Formula, System, Functional, Remark, "Surface energy γ (mean of both faces, relative to the crystal and free H2O at 0 K) [J m-2]", Reaction energy per H2O taken up by the bare film (negative if exothermic) [eV]
free-standing (111) slab of nonpolar orthorhombic (Pbcn) Hf0.5Zr0.5O2 with 5 cation layers, "indices defined for lattice constants 4.9, 5.7, 5.2 Å, hafnium and zirconium occupying alternate planes, double-sided adsorption with 2 H2O per side in a 48 Å² cell", one-shot HSE06 on r2SCAN+rVV10 orbitals and geometries, the same calculation in r2SCAN+rVV10 missed its lab check, 0.24, -1.585